First-principles data

HSE06 run on hexagonal La2O3, O vacancy (V_O), +1 charge state, spin-1/2, at the 6-fold coordinated O site (average O–La bond length 2.73 Å), near-D_3d geometry finished: net spin on all the La atoms = 0.74 electrons, net spin on all the O atoms = 0.26 electrons